First-principles data

C5H5NO (space group P41212) by HSE06+D3 → calculated VBM–CBM gap 4.4 eV
GeSc4Se3 (space group Cmmm) by HSE06 → calculated VBM–CBM gap 0.0 eV
AsB3N2 (space group R32), biaxially strained by -1.5% in the (0001) plane by HLE17 → calculated VBM–CBM gap 1.5 eV
FeMnNbZr (space group F-43m) by GGA-PBEsol → calculated VBM–CBM gap 0.0 eV
C5H5NO3S (space group P21/c) by vdW-DF-C09 → calculated VBM–CBM gap 2.6 eV
SrO (space group P63/mmc), +1% biaxial strain in the (11-20) plane by HSE06 → calculated VBM–CBM gap 4.5 eV; vs experiment: unstrained SrO (phase not stated): band gap 5.7 eV (indirect, approximate)
Fe3Ni4V2 (space group C2/m) by vdW-DF-cx (remark: doubtful) → calculated VBM–CBM gap 0.0 eV
CdF6Zr (space group R-3) by PBE0 → calculated VBM–CBM gap 9.0 eV
AuLaSe2 (space group Pc), in the LaAuS2 lattice by revM06 (remark: doubtful: a control may not isolate what it is meant to, or may not be quite as described) → calculated VBM–CBM gap 3.5 eV
Hg3ZnS2Te2 (space group P3m1), +2.4% biaxial strain in the (0001) plane, other dimensions held by OFR2 → calculated VBM–CBM gap 0.0 eV
HgSe7TeZn7 (space group P3m1), uniaxial strain ε = +1% along [0001] by TPSS → calculated VBM–CBM gap 0.3 eV
Ta6CrMo5 (space group Immm), -1.5% biaxial strain in the (010) plane by HSE06 → calculated VBM–CBM gap 0.0 eV